Relaxed structures from a DFT study of a single Ag adatom at an A step (with a square microfacet) of Zn(0001)

They can include metastable forms and reference structures, such as a clean host or a free molecule. Learned potentials proposed many of the starting structures, and made any amorphous part.

A clean slab (Zn108), relaxed in r2SCAN+rVV10 with the first 54 atoms held:
108
Lattice="7.7832 0 0 0 18.6253 0 0 0 25.7" pbc="T T F"
Zn 0 10.73 2
Zn 2.594 10.73 2
Zn 5.189 10.73 2
Zn 1.297 2.14 2.196
Zn 3.892 2.14 2.196
Zn 6.486 2.14 2.196
Zn 1.297 12.899 2.589
Zn 3.892 12.899 2.589
Zn 6.486 12.899 2.589
Zn 0 4.309 2.785
Zn 2.594 4.309 2.785
Zn 5.189 4.309 2.785
Zn 0 15.067 3.177
Zn 2.594 15.067 3.177
Zn 5.189 15.067 3.177
Zn 1.297 6.477 3.374
Zn 3.892 6.477 3.374
Zn 6.486 6.477 3.374
Zn 1.297 17.235 3.766
Zn 3.892 17.235 3.766
Zn 6.486 17.235 3.766
Zn 0 8.645 3.962
Zn 2.594 8.645 3.962
Zn 5.189 8.645 3.962
Zn 0 0.778 4.355
Zn 2.594 0.778 4.355
Zn 5.189 0.778 4.355
Zn 1.297 10.814 4.551
Zn 3.892 10.814 4.551
Zn 6.486 10.814 4.551
Zn 1.297 2.947 4.944
Zn 3.892 2.947 4.944
Zn 6.486 2.947 4.944
Zn 0 12.982 5.14
Zn 2.594 12.982 5.14
Zn 5.189 12.982 5.14
Zn 0 5.115 5.532
Zn 2.594 5.115 5.532
Zn 5.189 5.115 5.532
Zn 1.297 15.15 5.729
Zn 3.892 15.15 5.729
Zn 6.486 15.15 5.729
Zn 1.297 7.283 6.121
Zn 3.892 7.283 6.121
Zn 6.486 7.283 6.121
Zn 0 17.319 6.317
Zn 2.594 17.319 6.317
Zn 5.189 17.319 6.317
Zn 0 9.451 6.71
Zn 2.594 9.451 6.71
Zn 5.189 9.451 6.71
Zn 1.297 0.862 6.906
Zn 3.892 0.862 6.906
Zn 6.486 0.862 6.906
Zn 1.297 11.69 7.259
Zn 3.892 11.69 7.259
Zn 6.486 11.69 7.259
Zn 0 3.105 7.38
Zn 2.594 3.105 7.38
Zn 5.189 3.105 7.38
Zn 0 13.871 7.847
Zn 2.594 13.871 7.847
Zn 5.189 13.871 7.847
Zn 1.297 5.249 8.057
Zn 3.892 5.249 8.057
Zn 6.486 5.249 8.057
Zn 1.297 16.077 8.396
Zn 3.892 16.077 8.396
Zn 6.486 16.077 8.396
Zn 0 7.444 8.547
Zn 2.594 7.444 8.547
Zn 5.189 7.444 8.547
Zn 0 18.275 8.985
Zn 2.594 18.275 8.985
Zn 5.189 18.275 8.985
Zn 1.297 9.68 9.089
Zn 3.892 9.68 9.089
Zn 6.486 9.68 9.089
Zn 1.297 1.904 9.398
Zn 3.892 1.904 9.398
Zn 6.486 1.904 9.398
Zn 0 11.863 9.965
Zn 2.594 11.863 9.965
Zn 5.189 11.863 9.965
Zn 0 4.016 10.298
Zn 2.594 4.016 10.298
Zn 5.189 4.016 10.298
Zn 1.297 14.04 10.306
Zn 3.892 14.04 10.306
Zn 6.486 14.04 10.306
Zn 1.297 6.165 10.734
Zn 3.892 6.165 10.734
Zn 6.486 6.165 10.734
Zn 0 16.129 10.951
Zn 2.594 16.129 10.951
Zn 5.189 16.129 10.951
Zn 0 8.303 11.26
Zn 2.594 8.303 11.26
Zn 5.189 8.303 11.26
Zn 1.297 18.248 11.495
Zn 3.892 18.248 11.495
Zn 6.486 18.248 11.495
Zn 0 1.798 11.739
Zn 2.594 1.798 11.739
Zn 5.189 1.798 11.739
Zn 1.297 10.463 11.771
Zn 3.892 10.463 11.771
Zn 6.486 10.463 11.771

A clean slab (Zn108), relaxed in PBEsol with the first 54 atoms held:
108
Lattice="7.7898 0 0 0 18.6411 0 0 0 25.7218" pbc="T T F"
Zn 0 10.739 2.002
Zn 2.597 10.739 2.002
Zn 5.193 10.739 2.002
Zn 1.298 2.142 2.198
Zn 3.895 2.142 2.198
Zn 6.492 2.142 2.198
Zn 1.298 12.909 2.591
Zn 3.895 12.909 2.591
Zn 6.492 12.909 2.591
Zn 0 4.312 2.787
Zn 2.597 4.312 2.787
Zn 5.193 4.312 2.787
Zn 0 15.08 3.18
Zn 2.597 15.08 3.18
Zn 5.193 15.08 3.18
Zn 1.298 6.482 3.377
Zn 3.895 6.482 3.377
Zn 6.492 6.482 3.377
Zn 1.298 17.25 3.769
Zn 3.895 17.25 3.769
Zn 6.492 17.25 3.769
Zn 0 8.653 3.966
Zn 2.597 8.653 3.966
Zn 5.193 8.653 3.966
Zn 0 0.779 4.359
Zn 2.597 0.779 4.359
Zn 5.193 0.779 4.359
Zn 1.298 10.823 4.555
Zn 3.895 10.823 4.555
Zn 6.492 10.823 4.555
Zn 1.298 2.949 4.948
Zn 3.895 2.949 4.948
Zn 6.492 2.949 4.948
Zn 0 12.993 5.144
Zn 2.597 12.993 5.144
Zn 5.193 12.993 5.144
Zn 0 5.119 5.537
Zn 2.597 5.119 5.537
Zn 5.193 5.119 5.537
Zn 1.298 15.163 5.733
Zn 3.895 15.163 5.733
Zn 6.492 15.163 5.733
Zn 1.298 7.289 6.126
Zn 3.895 7.289 6.126
Zn 6.492 7.289 6.126
Zn 0 17.333 6.323
Zn 2.597 17.333 6.323
Zn 5.193 17.333 6.323
Zn 0 9.46 6.715
Zn 2.597 9.46 6.715
Zn 5.193 9.46 6.715
Zn 1.298 0.862 6.912
Zn 3.895 0.862 6.912
Zn 6.492 0.862 6.912
Zn 1.298 11.702 7.263
Zn 3.895 11.702 7.263
Zn 6.492 11.702 7.263
Zn 0 3.109 7.386
Zn 2.597 3.109 7.386
Zn 5.193 3.109 7.386
Zn 0 13.887 7.849
Zn 2.597 13.887 7.849
Zn 5.193 13.887 7.849
Zn 1.298 5.252 8.07
Zn 3.895 5.252 8.07
Zn 6.492 5.252 8.07
Zn 1.298 16.098 8.396
Zn 3.895 16.098 8.396
Zn 6.492 16.098 8.396
Zn 0 7.456 8.55
Zn 2.597 7.456 8.55
Zn 5.193 7.456 8.55
Zn 0 18.302 8.989
Zn 2.597 18.302 8.989
Zn 5.193 18.302 8.989
Zn 1.298 9.699 9.098
Zn 3.895 9.699 9.098
Zn 6.492 9.699 9.098
Zn 1.298 1.923 9.413
Zn 3.895 1.923 9.413
Zn 6.492 1.923 9.413
Zn 0 11.892 9.961
Zn 2.597 11.892 9.961
Zn 5.193 11.892 9.961
Zn 0 4.035 10.335
Zn 2.597 4.035 10.335
Zn 5.193 4.035 10.335
Zn 1.298 14.072 10.307
Zn 3.895 14.072 10.307
Zn 6.492 14.072 10.307
Zn 1.298 6.194 10.726
Zn 3.895 6.194 10.726
Zn 6.492 6.194 10.726
Zn 0 16.168 10.94
Zn 2.597 16.168 10.94
Zn 5.193 16.168 10.94
Zn 0 8.336 11.248
Zn 2.597 8.336 11.248
Zn 5.193 8.336 11.248
Zn 1.298 18.295 11.47
Zn 3.895 18.295 11.47
Zn 6.492 18.295 11.47
Zn 0 1.828 11.772
Zn 2.597 1.828 11.772
Zn 5.193 1.828 11.772
Zn 1.298 10.498 11.777
Zn 3.895 10.498 11.777
Zn 6.492 10.498 11.777

A clean slab (Zn108), relaxed in RPBE with the first 54 atoms held:
108
Lattice="8.0295 0 0 0 19.2147 0 0 0 26.5134" pbc="T T F"
Zn 0 11.07 2.063
Zn 2.676 11.07 2.063
Zn 5.353 11.07 2.063
Zn 1.338 2.208 2.266
Zn 4.015 2.208 2.266
Zn 6.691 2.208 2.266
Zn 1.338 13.307 2.671
Zn 4.015 13.307 2.671
Zn 6.691 13.307 2.671
Zn 0 4.445 2.873
Zn 2.676 4.445 2.873
Zn 5.353 4.445 2.873
Zn 0 15.544 3.278
Zn 2.676 15.544 3.278
Zn 5.353 15.544 3.278
Zn 1.338 6.682 3.481
Zn 4.015 6.682 3.481
Zn 6.691 6.682 3.481
Zn 1.338 17.781 3.885
Zn 4.015 17.781 3.885
Zn 6.691 17.781 3.885
Zn 0 8.919 4.088
Zn 2.676 8.919 4.088
Zn 5.353 8.919 4.088
Zn 0 0.803 4.493
Zn 2.676 0.803 4.493
Zn 5.353 0.803 4.493
Zn 1.338 11.156 4.695
Zn 4.015 11.156 4.695
Zn 6.691 11.156 4.695
Zn 1.338 3.04 5.1
Zn 4.015 3.04 5.1
Zn 6.691 3.04 5.1
Zn 0 13.393 5.302
Zn 2.676 13.393 5.302
Zn 5.353 13.393 5.302
Zn 0 5.277 5.707
Zn 2.676 5.277 5.707
Zn 5.353 5.277 5.707
Zn 1.338 15.63 5.91
Zn 4.015 15.63 5.91
Zn 6.691 15.63 5.91
Zn 1.338 7.514 6.315
Zn 4.015 7.514 6.315
Zn 6.691 7.514 6.315
Zn 0 17.867 6.517
Zn 2.676 17.867 6.517
Zn 5.353 17.867 6.517
Zn 0 9.751 6.922
Zn 2.676 9.751 6.922
Zn 5.353 9.751 6.922
Zn 1.338 0.889 7.124
Zn 4.015 0.889 7.124
Zn 6.691 0.889 7.124
Zn 1.338 12.05 7.519
Zn 4.015 12.05 7.519
Zn 6.691 12.05 7.519
Zn 0 3.199 7.661
Zn 2.676 3.199 7.661
Zn 5.353 3.199 7.661
Zn 0 14.287 8.127
Zn 2.676 14.287 8.127
Zn 5.353 14.287 8.127
Zn 1.338 5.413 8.348
Zn 4.015 5.413 8.348
Zn 6.691 5.413 8.348
Zn 1.338 16.572 8.683
Zn 4.015 16.572 8.683
Zn 6.691 16.572 8.683
Zn 0 7.689 8.865
Zn 2.676 7.689 8.865
Zn 5.353 7.689 8.865
Zn 0 18.839 9.305
Zn 2.676 18.839 9.305
Zn 5.353 18.839 9.305
Zn 1.338 9.99 9.462
Zn 4.015 9.99 9.462
Zn 6.691 9.99 9.462
Zn 1.338 1.945 9.785
Zn 4.015 1.945 9.785
Zn 6.691 1.945 9.785
Zn 0 12.198 10.501
Zn 2.676 12.198 10.501
Zn 5.353 12.198 10.501
Zn 1.338 14.469 10.689
Zn 4.015 14.469 10.689
Zn 6.691 14.469 10.689
Zn 0 4.109 10.773
Zn 2.676 4.109 10.773
Zn 5.353 4.109 10.773
Zn 1.338 6.339 11.129
Zn 4.015 6.339 11.129
Zn 6.691 6.339 11.129
Zn 0 16.624 11.38
Zn 2.676 16.624 11.38
Zn 5.353 16.624 11.38
Zn 0 8.531 11.743
Zn 2.676 8.531 11.743
Zn 5.353 8.531 11.743
Zn 1.338 18.826 11.919
Zn 4.015 18.826 11.919
Zn 6.691 18.826 11.919
Zn 0 1.867 12.322
Zn 2.676 1.867 12.322
Zn 5.353 1.867 12.322
Zn 1.338 10.754 12.381
Zn 4.015 10.754 12.381
Zn 6.691 10.754 12.381
